TlCdRhI6 [P312] was studied in r2SCANh, where its calculated smallest direct gap equals 2.132 eV. Within HSE06, Pd2PtSe6 [R-3] is found to have a calculated electronic band gap of 0.00 eV.